Task: estimate the RPBE on rescaled r²SCAN geometries result for the substitutional-interstitial Si-H pair (Si on the Cu site) in copper (space group Fm-3m, no. 225) (108-site supercell, 2.19 Å apart, sharing 4 host neighbours, H beside 5 Cu) (remark: not checked against measurements).
Answer: binding energy of the complex (positive if association is favoured) -0.284 eV